{"formula": "CaMg₂PAs", "sg": "P3m1", "case": "neutral point defect V_Ca, calculated in a cell of 45 atoms", "xc": "DFT (LDA)", "remark": "doubtful: the moment doesn't fit the electron count, so bands are partly filled on this k-mesh", "total spin moment m_s of the cell [μB]": 1.197, "largest single-site spin moment (m_max) [μB]": 0.139}
{"formula": "InAsS₄", "sg": "I4̄", "case": "point defect Cd_In, substitution level 1/5", "xc": "TM", "remark": "doubtful: the moment doesn't fit the electron count, so bands are partly filled on this k-mesh", "total spin moment m_s of the cell [μB]": 0.699, "largest single-site spin moment (m_max) [μB]": 0.057}
{"formula": "LiLa2FeO6", "sg": "R-3", "case": "Ru substituting for Li, 1 in 4", "xc": "DFT-r2SCAN", "remark": "not the ground state; doubtful", "total spin moment m_s of the cell [μB]": 11, "largest single-site spin moment (m_max) [μB]": 3.156}
{"formula": "arsenic(III) oxide (As₂O₃)", "sg": "C2", "case": "point defect Ge_As, substitution level 1/12", "xc": "DFT (LDA)", "total spin moment m_s of the cell [μB]": 1, "largest single-site spin moment (m_max) [μB]": 0.575}
{"formula": "monoclinic InVO4", "sg": "C2/m", "case": "Au substituting for In (site 1 of 2), 1 in 4", "xc": "DFT (LDA)", "total spin moment m_s of the cell [μB]": 2.001, "largest single-site spin moment (m_max) [μB]": 0.842}
{"formula": "double perovskite Ba₂UZnO₆", "case": "neutral antisite uranium on the zinc sublattice, 40-atom cell", "xc": "PBEsol+U", "total spin moment m_s of the cell [μB]": 4, "largest single-site spin moment (m_max) [μB]": 0.855}
{"formula": "Zr2TiGeO8", "sg": "P2", "case": "Bi substituting for Ge, 1 in 4", "xc": "DFT-r2SCAN", "total spin moment m_s of the cell [μB]": 1, "largest single-site spin moment (m_max) [μB]": 0.153}
{"formula": "Cs₂OsO₂Cl₄", "sg": "I4/mmm", "case": "point defect S_Cl, dopant: S, 25%", "xc": "DFT (LDA)", "total spin moment m_s of the cell [μB]": 1, "largest single-site spin moment (m_max) [μB]": 0.336}
{"formula": "chalcopyrite CdSiAs2", "sg": "I-42d", "case": "Au substituting for Cd, 1 in 10", "xc": "vdW-DF-cx", "remark": "doubtful", "total spin moment m_s of the cell [μB]": 0.283, "largest single-site spin moment (m_max) [μB]": 0.040}
{"formula": "zinc molybdate (ZnMoO₄)", "sg": "C2/m", "case": "point defect F_O (site 3 of 5), substitution level 1/16", "xc": "BEEF-vdW", "total spin moment m_s of the cell [μB]": 1, "largest single-site spin moment (m_max) [μB]": 0.668}
{"formula": "PdCuF6", "sg": "R-3", "case": "Au substituting for Cu, 1 in 4", "xc": "DFT-HSE06", "total spin moment m_s of the cell [μB]": 1.952, "largest single-site spin moment (m_max) [μB]": 0.855}
{"formula": "alpha-GeTe", "sg": "R3m", "case": "Mo substituting for Ge, 1 in 16", "xc": "DFT-PBEsol", "total spin moment m_s of the cell [μB]": 2.023, "largest single-site spin moment (m_max) [μB]": 1.570}
{"formula": "Ge3SiC4", "sg": "P-6m2", "case": "neutral Ge interstitial, 32-atom cell", "xc": "DFT (LDA)", "total spin moment m_s of the cell [μB]": 0.001, "largest single-site spin moment (m_max) [μB]": 0.000}
{"formula": "moganite (silica)", "case": "point defect Br_O (site 1 of 3), substitution level 1/24", "xc": "HLE16", "total spin moment m_s of the cell [μB]": 1.001, "largest single-site spin moment (m_max) [μB]": 0.396}
{"formula": "ordered Mg₀.₅Zn₀.₅Se", "sg": "Pmc2₁", "case": "point defect P_Se (site 2 of 2), substitution level 1/16", "xc": "DFT (LDA)", "total spin moment m_s of the cell [μB]": 0.936, "largest single-site spin moment (m_max) [μB]": 0.501}
{"formula": "BTO (BaTiO₃)", "sg": "C222₁", "case": "point defect H_O (site 5 of 5), substitution level 1/18", "xc": "MS1", "total spin moment m_s of the cell [μB]": 0.942, "largest single-site spin moment (m_max) [μB]": 0.375}
{"formula": "LiCa₄B₃N₆", "sg": "Im3̄m", "case": "neutral point defect V_B, calculated in a cell of 28 atoms", "xc": "DFT-PBEsol", "total spin moment m_s of the cell [μB]": 1, "largest single-site spin moment (m_max) [μB]": 0.282}
{"formula": "PdSi₃P₄", "sg": "I4̄2m", "case": "neutral point defect V_P, calculated in a cell of 32 atoms", "xc": "DFT-PBEsol", "remark": "doubtful", "total spin moment m_s of the cell [μB]": 0.127, "largest single-site spin moment (m_max) [μB]": 0.026}
{"formula": "SrLaAsSe", "sg": "R3m", "case": "point defect Bi_Se, substitution level 1/7", "xc": "DFT-PBEsol", "remark": "doubtful", "total spin moment m_s of the cell [μB]": 0.482, "largest single-site spin moment (m_max) [μB]": 0.065}
{"formula": "hexagonal LiO", "sg": "P63/mmc", "case": "Be substituting for Li (site 2 of 2), 1 in 16", "xc": "DFT (LDA)", "total spin moment m_s of the cell [μB]": 1, "largest single-site spin moment (m_max) [μB]": 0.319}
{"formula": "hexagonal perovskite barium nickelate", "case": "point defect Re_Ni, substitution level 1/6", "xc": "DFT-r2SCAN", "total spin moment m_s of the cell [μB]": 3, "largest single-site spin moment (m_max) [μB]": 1.172}
{"formula": "IrRh₂Pt", "sg": "P4/mmm", "case": "point defect Mn_Rh, substitution level 1/16", "xc": "HISS", "remark": "doubtful", "total spin moment m_s of the cell [μB]": 2.341}
{"formula": "β′-molybdenum(VI) oxide", "sg": "P2₁/c", "case": "point defect Cd_Mo (4-fold site), substitution level 1/8", "xc": "SCAN+rVV10", "total spin moment m_s of the cell [μB]": 3.997, "largest single-site spin moment (m_max) [μB]": 0.988}
{"formula": "ordered Ba₀.₅Sr₀.₅TlI₃", "sg": "R3", "case": "neutral point defect Ba_Tl (site 2 of 2), calculated in a cell of 30 atoms", "xc": "r2SCAN+D3(BJ)-ATM", "total spin moment m_s of the cell [μB]": 1, "largest single-site spin moment (m_max) [μB]": 0.363}